Calculated properties

amorphous SiO2 surface with an OH density of 4.1 nm⁻², etch step (*O)SiF3 + HF(g) → *OH + SiF4(g) (HF breaking the last Si-O back bond; once the site has reacted with 1 HF), at a site where one Si atom starts bonded to F at 1.56, F at 1.57, F at 1.57, O at 1.59 Å, 1.45 nm² cell | r2SCAN+rVV10 (remark: one patch of a glass that a learned potential made; one site of one small amorphous model; the surface is metastable, as it has a lower form) | d_O-H (new bond, product): 0.96 angstrom